Calculated properties

DFT (r2SCAN) run on Ga2InSb2P [Cmc21, no. 36] finished: energy relative to the composition-weighted average of InGa2P3 and InGa2Sb3 in their Cmc21 forms = 43.47 meV atom⁻¹
DFT (r2SCAN) run on In2Ga4SbP5 [Cm] finished: energy relative to the composition-weighted average of InGa2P3 and InGa2Sb3 in their Cmc21 forms = 47.55 meV atom⁻¹
LAK run on Ga4In2Sb5P [Cm, no. 8] (remark: doubtful: it includes the strain energy of another functional's geometry) finished: energy relative to the composition-weighted average of InGa2P3 and InGa2Sb3 in their Cmc21 forms = 39.48 meV atom⁻¹